First-principles data

Compound & Symmetry & Case & Method & Result \\
\hline
Al2GeSe & I-42d & - & r2SCAN + SOC & undoped Seebeck coefficient with scattering by density of states (900 K) -798 μV/K \\
Ga2NiS4 & C2 & at 600 K & r²SCAN & lattice thermal conductivity (a) 1.9 W/(m K); lattice thermal conductivity (b) 1.9 W/(m K); lattice thermal conductivity (c) 2.4 W/(m K) \\